Q: What does r²SCAN+rVV10 give for molybdenum trioxide (MoO3) (space group No. 6) (gap: HSE06, wavelength: 589, thickness: 500)?
A: The theoretical Kane energy of the transition across the least direct gap is 0.01 eV.

Task: estimate the PBE result for PrLuO3 (space group No. 63) (gap: HSE06, wavelength: 589, thickness: 500) (remark: 4f levels left out).
Answer: theoretical Kane energy of the transition across the least direct gap 0.02 eV